Q: What does transition-state theory on HSE06-D3(BJ)//r²SCAN+rVV10 give for dichlorobis(cyclopentadienyl)hafnium adsorbed on a full inhibitor layer of (dimethylamino)trimethylsilane (bound by SiMe3(NMe2) + H* → SiC3H9* + C2H7N; 2.8 per nm²), less one molecule per cell, on amorphous SiO2 with 4.1 OH per 100 Å² of surface (1.45 nm² cell) (remark: not checked against measurements; one patch of a glass that a learned potential made; the slab has a lower form; with estimated vibrations)?
A: The Arrhenius activation energy of molecular desorption at 250 °C is 0.84 eV, the log10 of the molecular desorption rate constant in s⁻¹ at 150 °C is 7.6, the log10 of the molecular desorption rate constant in s⁻¹ at 250 °C is 9.6 and the log10 of the molecular desorption rate constant in s⁻¹ at 350 °C is 10.8.

Q: What does transition-state theory on rev-vdW-DF2//r²SCAN+rVV10 give for (cyclopentadienyl)trimethoxohafnium adsorbed on amorphous HfO2 with 6.7 OH per 100 Å² of surface (1.19 nm² cell) (remark: not checked against measurements; one patch of a glass that a learned potential made)?
A: The Arrhenius activation energy of molecular desorption at 250 °C is 2.16 eV, the log10 of the molecular desorption rate constant in s⁻¹ at 150 °C is -0.9, the log10 of the molecular desorption rate constant in s⁻¹ at 250 °C is 4.0, the log10 of the molecular desorption rate constant in s⁻¹ at 350 °C is 7.3 and the log10 of the molecular desorption rate constant in s⁻¹ at 450 °C is 9.7.

Q: What does transition-state theory on optB88-vdW//r²SCAN+rVV10 give for MoCl5 adsorbed on a full inhibitor layer of acetylacetone (enol) (bound by Hacac → C5H7O2* + ½ H2; 2.5 per nm²), less one molecule per cell, on Ru(0001) (clean surface) (1.57 nm² cell) (remark: not checked against measurements; with estimated vibrations)?
A: The Arrhenius activation energy of molecular desorption at 400 °C is 2.67 eV, the log10 of the molecular desorption rate constant in s⁻¹ at 250 °C is -7.1, the log10 of the molecular desorption rate constant in s⁻¹ at 400 °C is -1.4 and the log10 of the molecular desorption rate constant in s⁻¹ at 550 °C is 2.3.

Task: estimate the transition-state theory on r²SCAN+rVV10 result for tetrakis(dimethylamido)hafnium adsorbed on a full inhibitor layer of trichloro(propyl)silane (bound by Si(nPr)Cl3 → SiC3H7* + 3 Cl*; 1.3 per nm²), less one molecule per cell, on W(110) (clean surface) (1.48 nm² cell) (remark: not checked against measurements; the inhibitors move aside, over an unknown barrier; with estimated vibrations).
Answer: Arrhenius activation energy of molecular desorption at 250 °C 3.93 eV, lg(A/s⁻¹) for desorption of the undissociated molecule, T = 250 °C 23.7, log10 of the molecular desorption rate constant in s⁻¹ at 150 °C -23.1, log10 of the molecular desorption rate constant in s⁻¹ at 250 °C -14.2 and log10 of the molecular desorption rate constant in s⁻¹ at 350 °C -8.1

Q: What does transition-state theory on rev-vdW-DF2//r²SCAN+rVV10 give for H2 adsorbed on TiN(111), with a full layer of O in the places of the next N, and H on one O in three, carrying the product of O-H* + RuO4 → O* and (RuO4·H)* (0.93 nm² cell) (remark: not checked against measurements; a structure isn't fully relaxed; includes a rearrangement of the surface; the adsorbed molecule has a nearly broken bond; the reference surface relaxed to a lower form)?
A: The Arrhenius activation energy of molecular desorption at 250 °C is 0.88 eV, the log10 of the molecular desorption rate constant in s⁻¹ at 150 °C is 5.2, the log10 of the molecular desorption rate constant in s⁻¹ at 250 °C is 7.2, the log10 of the molecular desorption rate constant in s⁻¹ at 350 °C is 8.6 and the log10 of the molecular desorption rate constant in s⁻¹ at 450 °C is 9.6.

Q: What does transition-state theory on ωB97M-V//r²SCAN+rVV10 give for butanoic acid adsorbed on amorphous Al2O3 with 7.2 OH per 100 Å² of surface (1.11 nm² cell) (remark: not checked against measurements; one patch of a glass that a learned potential made; the slab has a lower form)?
A: The Arrhenius activation energy of molecular desorption at 250 °C is 1.43 eV, the log10 of the molecular desorption rate constant in s⁻¹ at 150 °C is 1.8, the log10 of the molecular desorption rate constant in s⁻¹ at 250 °C is 5.1, the log10 of the molecular desorption rate constant in s⁻¹ at 350 °C is 7.3 and the log10 of the molecular desorption rate constant in s⁻¹ at 450 °C is 8.8.

Task: estimate the transition-state theory on HSE06-D3(BJ)//r²SCAN+rVV10 result for MoCl5 adsorbed on a full inhibitor layer of dichlorodimethylsilane (bound by SiMe2Cl2 + H* → SiC2H6Cl* + HCl; 2.6 per nm²), less one molecule per cell, on a-Si3N4 with 4.3 NH2/nm² and 4.3 NH/nm² (1.16 nm² cell) (remark: not checked against measurements; one patch of a glass that a learned potential made; the slab has a lower form; with estimated vibrations).
Answer: Arrhenius activation energy of molecular desorption at 400 °C 1.38 eV, log10 of the molecular desorption rate constant in s⁻¹ at 250 °C 5.7, log10 of the molecular desorption rate constant in s⁻¹ at 400 °C 8.7 and log10 of the molecular desorption rate constant in s⁻¹ at 550 °C 10.6

Task: estimate the transition-state theory on optB88-vdW//r²SCAN+rVV10 result for Hf(NO3)4 adsorbed on hydroxylated monoclinic ZrO2(-111), with 4.5 bridging OH per nm² (1.33 nm² cell) (remark: not checked against measurements; includes a rearrangement of the surface; the adsorbed molecule has a nearly broken bond).
Answer: Arrhenius activation energy of molecular desorption at 250 °C 3.38 eV, log10 of the molecular desorption rate constant in s⁻¹ at 150 °C -20.4, log10 of the molecular desorption rate constant in s⁻¹ at 250 °C -12.7, log10 of the molecular desorption rate constant in s⁻¹ at 350 °C -7.5 and log10 of the molecular desorption rate constant in s⁻¹ at 450 °C -3.7